Simulation summary

| Compound | System | Method | Remark | ¹⁷O C_Q [MHz] |
|---|---|---|---|---|
| InGaZnO$_{4}$ (amorphous, low density, 4.75 g/cm³) | O atom (bonded to 1 In, 1 Ga and 1 Zn at 1.84 to 2.09 Å) (the higher in coupling of 2 such), sample 2, generated by quenching, no defect introduced | LAK on r²SCAN geometries | such values missed their lab check; a learned potential made the glass | 3.90 |